- orthorhombic PbTlLiO4 (Imma): derived from strained cells' stresses (r²SCAN) longitudinal sound velocity 4.1 km s⁻¹
- Ge2SeS (R3m): r²SCAN+rVV10 shear modulus μ 27 GPa, Young's modulus E 66 GPa
- fluorite hafnia: G0W0 with spin-orbit coupling calculated band gap E_g 5.82 eV; vs measured: HfO2 (phase not stated): band gap = 5.8 eV
- orthorhombic Hg6Ca5O11 (Cmcm): r²SCAN0 E_form -1.68 eV per atom
- BiTiTaO6 (Pna21): r²SCANh ion-clamped dielectric constant 5.77, lowest zone-center optical phonon frequency 31 cm-1, highest Γ-point phonon frequency including LO–TO splitting 880 cm-1
- LiBiTe2 (I41/amd): r²SCAN+rVV10 mean atomic volume 29.6 Å³/atom
- NiCu3Ga4Al4 (P-43m): PBEsol compression modulus 107 GPa
- Cs2Ga2O(AsO4)2 (P-1): DD-r²SCANH with spin-orbit coupling calculated band gap E_g 7.54 eV
- Ba3Au4Al4 (Immm), (103) surface: r2SCAN work function 2.60 eV
- (110) orthorhombic In3Li2Ge3 surface (Imm2): r2SCAN work function 3.89 eV
- GaV2O4 (I41/amd): r2SCAN E_form -2.42 eV per atom
- hexagonal Zn5Pd (P-62m): phonons alone in r²SCAN, at 300 K electron λ_mfp (300 K, r2SCAN, any SOC correction applied) 14.1 nm, r2SCAN electron-phonon resistivity at 300 K, SOC-corrected where applicable 6.60 μΩ-cm
- (103) orthorhombic RbSbTeO6 surface (Imma): r2SCAN (remark: may be polar) surface formation energy 1.24 J/m²
- Mg3Ti2AlB12 (P6mm): r2SCAN shear modulus μ 148 GPa, Young's modulus E 351 GPa
- monoclinic SnAlGaO5 (Cm), temperature: 300, grain: 20: r2SCAN lattice thermal conductivity along the most conductive direction at 300 K (BTE, r2SCAN) 31.24 W/m-K, average LTC at 300 K excluding isotope scattering, from r2SCAN Boltzmann transport calculations 18.76 W/m-K, four-phonon contribution to the total scattering rate of heat-carrying phonons at 300 K (BTE, r2SCAN) 5.1 %, phonon mean free path at 50% cumulative lattice thermal conductivity at 300 K (BTE, r2SCAN) 53.9 nm, κ_L along a at 300 K (BTE, r2SCAN) 11.80 W/m-K, lattice contribution to the thermal conductivity along b at 300 K (Boltzmann transport, r2SCAN meta-GGA) 31.24 W/m-K
- cubic CdMg3S4 (P-43m): r2SCAN compression modulus 60 GPa